Simulation summary

* interstitial O in a stack of amorphous HfO2 and amorphous SiO2 between TiN(001) electrodes with 1.7 more O per nm², 4.2 Å from the electrode's outer plane at interface 1 (with the amorphous HfO2), in the amorphous HfO2, 8.6×10¹³ per cm²: DFT-r2SCAN (remark: one site in one model; the defect moves or rebonds away from this site) electron transfer to the electrode from the defect (QTAIM/Bader), number of electrons -0.90, Bader effective charge of the O atom (negative = electrons gained) -1.28 e, shortest bond length of the O atom, to Hf 2.010 Å